Rb2HfO2(O2) [C2/c] was studied in r²SCAN, where its volume equals 17.9 Å³/atom.
CsLa2Ti6Bi10 [Fmmm] was studied in r²SCAN+rVV10, where its shear modulus equals 22 GPa and its Young's modulus equals 56 GPa.
Within r²SCAN, TaIr2 [Cmmm] is found to have a root-mean-square Fermi velocity of 4.35 10⁵ m/s, a plasma frequency along a of 2.66 eV, a plasma frequency along b of 4.47 eV and a plasma frequency along c of 3.79 eV.
SrAlAsTe [Pca21] was studied in HSE, where its magnetic moment equals 0.00 μB/atom.
Within HSE, Sm2Ge2O7 [Pnma] (remark: 4f levels left out) is found to have a computed least direct gap of 5.67 eV and a computed band gap with spin-orbit coupling of 5.67 eV.
Within HSE, RaAgAuGeS4 [P21] is found to have a computed least direct gap of 2.31 eV.
BaSrAlTaO6 [F-43m] was studied in an optimally tuned hybrid with spin-orbit coupling, where its computed band gap equals 5.85 eV.
SbSe2 [C2/m] was studied in optB86b-vdW, where its magnetic moment equals 0.00 μB/atom.
GeTe2 (germanium ditelluride) [P21/c] was studied in r²SCAN+D4, where its volume equals 34.5 Å³/atom.
Al3VO6 [C2] was studied in r²SCAN+U, where its shear modulus equals 144 GPa and its Young's modulus equals 362 GPa.
AlAs [P42/mnm] was studied in r²SCAN+rVV10, where its density equals 3.56 g/cm³, its energy above competing phases equals 79 meV/atom and its cohesive energy equals 3.93 eV/atom. In the lab, AlAs (F-43m) shows a cohesive energy of 178 kcal/mol. In the lab, AlAs (zincblende, F-43m) shows a density of 3.76 g/cm³ (calculated from lattice parameter).
Bi3Sb2Br2 [R-3m] was studied in r²SCAN+D4 (remark: the magnetic order is undecided), where its largest atomic moment equals 0.08 μB, its magnetisation equals 0.02 T, its size of the spin polarisation at Fermi level equals 23 % and its lead of parallel spins over the best other order equals 1 meV per magnetic atom.
Within a hydrogen-like model (on r²SCAN+rVV10's band mass), interstitial H in LiAs3O8 [C2/m] (remark: a hydrogen-like estimate) is found to have a defect's deepest level by DD-RSH-CAM, from the nearer band edge of 0.02 eV and an interstitial hydrogen's donor level below the conduction-band bottom, by DD-RSH-CAM of 0.02 eV.
Within r²SCAN, the La6AgBi5 (131) surface [C2/m] is found to have a work function of 3.32 eV.
Within r²SCAN, H_i in RhRu3Te8 [R-3] is found to have a binding energy of one added H atom of -0.94 eV, a volume that one added H atom takes up of 4.1 Å³ and a change of the cell's net moment with one H atom added of 0.00 μB.
Within r²SCAN, Ta4CN3 [Fmm2] is found to have a bulk modulus of 343 GPa.
the HfAs2O5 (110) surface [Pbcn] was studied in r²SCAN, where its surface energy equals 0.48 J/m2.
Within r²SCAN, TiV4MnRu2 [P4/mmm] is found to have a volume of 13.5 Å³/atom.
Within r²SCAN, NaLiBe3O4 [I41/a] is found to have a magnetic moment of 0.00 μB/atom.
Within r²SCAN, the TaNi4Pb (001) surface [P4/nmm] (ISPIN = 1) is found to have a surface energy of 0.18 J/m2.
the Ta2MoN5 (110) surface [Cmcm] was studied in r²SCAN+rVV10, where its work function equals 4.38 eV.
Within r²SCAN+rVV10, Sc2TeI4 [Im-3m] is found to have a computed least direct gap of 1.65 eV.
Within r²SCAN+rVV10, Li4Zn2InSbS8 [C2] is found to have a magnetic moment of 0.00 μB/atom.
NbC [P63/mmc] was studied in r²SCAN, where its density equals 7.77 g/cm³, its cohesive energy equals 7.65 eV/atom and its states at Fermi level equals 0.241 per eV per atom. Experimentally, NbC (Fm-3m) has a density of 7780 kg/m³ (298 K). Experimentally, NbC (cubic, Fm-3m) has a cohesive energy of 8.17 eV per atom (atomization energy from thermochemical data at 298 K).
BaSnAs2 [I-42d] was studied in r²SCAN+rVV10, where its magnetic moment equals 0.00 μB/atom.
Zr4Mn3Fe3Ni2 [C2/m] was studied in r²SCAN, where its density equals 7.42 g/cm³, its energy above competing phases equals -1 meV/atom, its cohesive energy equals 4.91 eV/atom and its states at Fermi level equals 0.53 per eV per atom.
Ba2Sr4Al3Sb3O18 [I4/mmm] was studied in r²SCAN, where its bulk modulus equals 171 GPa.
Ti4Au8N3 [P-3m1] was studied in r²SCAN, where its density equals 13.97 g/cm³, its energy above competing phases equals 22 meV/atom, its cohesive energy equals 4.89 eV/atom and its states at Fermi level equals 0.37 per eV per atom.
Ca2AuO2Cl [R-3m] was studied in r²SCAN, where its volume equals 18.9 Å³/atom.
Er2Zr3Sn4 [P21/c] was studied in r²SCAN, where its formation energy equals -0.74 eV/atom.
Ti19Ge4N16 [R-3m] was studied in r²SCAN, where its mean surface energy of the equilibrium shape equals 1.62 J/m², its share of the equilibrium shape on its main form of face equals 43 %, its flatness of the equilibrium shape equals 1.92, its elongation of the equilibrium shape equals 1, its sphericity of the equilibrium shape equals 0.85 and its formation energy of a 5 nm particle equals -1.527 eV per atom.
PrAlO3 [R-3c] was studied in r²SCAN, where its shear modulus equals 125 GPa and its Young's modulus equals 311 GPa.